r2SCAN+U gives ScWO₄ [#13] a total magnetic moment per atom of 0.00 μB per atom.

r2SCAN meta-GGA gives the (201) surface of LaPd₂GaSi [#129] a surface energy of 1.28 J/m2.

r2SCAN+rVV10 gives the (302) surface of CuTeSe [#198] a work function Φ of 5.02 eV.

r2SCAN meta-GGA gives TiHCl [#166] an average volume per atom of 14.6 A^3/atom.

r2SCAN meta-GGA predicts that rhombohedral gadolinium oxide fluoride has an average volume per atom of 13.8 A^3/atom.

RPBE gives the (112) surface of La₂YTe₄ [#122] (slab: large) a RPBE-calculated hydrogen adsorption energy ΔE_H* of -0.49 eV.

HSE06 hybrid DFT gives Cd2TeSe [P-4m2] a calculated electronic band gap of 1.31 eV.

r2SCAN meta-GGA predicts that CoPt7 [Fm-3m] has a mass density of 19.78 g/cc, an energy relative to competing phases of 3 meV atom⁻¹, a cohesive energy of 5.64 eV atom⁻¹ and a density of states at the Fermi level of 0.94 per eV per atom.

r2SCAN+rVV10 predicts that xenotime YPO4 [I41/amd] has a total magnetic moment per atom of 0.00 μB per atom.

r2SCAN+U predicts that CaLaFeMoO6 [Pc] has an average volume per atom of 12.2 A^3/atom.

r2SCAN+rVV10 predicts that La₆Ir₃Te [#11] has a Wulff shape elongation of 1.19, a degree of flatness of the equilibrium particle shape of 1.26, a surface area fraction of the dominant form on the equilibrium crystal shape of 22 %, a ⟨γ⟩_Wulff of 0.86 J/m2, an E_f of a 5 nm nanoparticle of -0.708 eV atom⁻¹ and an ECS sphericity of 0.90.

r2SCAN+rVV10 gives CeBr₂ [#194] (remark: the magnetic order is undecided) a total magnetic moment per atom of 0.67 μB per atom.

the study of adsorption in HSE06 (starting from r2SCAN's structures) predicts that the (10-110) surface of HfZr4C5 [R-3m] has a HSE06 adsorption energy of H of -0.76 eV, an OH adsorption energy (HSE06) of 0.082 eV and a HSE06-calculated ΔE_H* − ΔE_OH* of -0.84 eV.

HSE06 hybrid DFT predicts that LaNiP [#194] has a calculated electronic band gap of 0.00 eV.

r2SCAN+rVV10 gives the (001) surface of Sc₅Ga₂Sb [#140] a surface energy of 1.17 J/m2.

HSE06 hybrid DFT predicts that CuGa₂AsTe₂ [#119] has a calculated smallest direct band-gap energy Eg,dir of 0.93 eV and a calculated Eg (with SOC) of 0.74 eV.